Computed values

We ran MACE-MPA-0 (machine-learned potential) on HfCuGa (space group P-62m, #189) and found that its polycrystalline shear modulus in the Voigt-Reuss-Hill approximation is 56.59 GPa, its modulus of elasticity (Hill average) is 147.4 GPa, its elastic modulus C11 is 188.1 GPa, its elastic modulus C12 is 72.69 GPa, its elastic modulus C13 is 107.2 GPa and its elastic modulus C33 is 167.1 GPa.